Computed values

## HfNbZn2 (P4/mmm)
DFT-r2SCAN results
lattice constant a: 4.141 Å
lattice constant c: 3.904 Å

## Ga3RuZr2 (P6_3/mmc), neutral zirconium vacancy, 36-atom supercell, referenced to the pure elements
PET-MAD-S 1.6 (machine-learned potential) results
defect formation energy: 2.51 eV

## ordered Mg0.25Cd0.25Zn0.5Se (Pmm2), neutral selenium vacancy (next to 2 Cd and 2 Zn), 32-atom supercell, referenced to the pure elements
DFT (LDA) results
remark: doubtful: it includes the strain energy of another functional's geometry
defect formation energy: 3.18 eV

## Cd4S5TeZn2 (Cm), neutral cadmium vacancy (site 1 of 4), simulation box of 24 atoms
DFT-r2SCAN results
mean outward shift of the defect site's first shell of neighbours: 0.013 Å
largest shift of a host atom: 0.289 Å

## Ge2Se2SnTe (110) surface (Cmc2_1), 17.1-Å-thick slab
DFT-HSE06 results
computed band gap: 1.16 eV

## Cd8LuS9 (R3m), pair in the far arrangement
vdW-DF results
remark: doubtful: it includes the strain energy of another functional's geometry
interaction energy of the pair (negative for attraction): 0.310 eV

## BaO3Ti (001) surface (C2/c), 11.9-Å-thick slab
HISS results
electron affinity: 1.07 eV
measured: BaO3Ti (P4mm): electron affinity 3.82 eV

## IrO4Ta (100) surface (C2/m), 5.9-Å-thick slab
DFT-r2SCAN results
electron affinity: 5.27 eV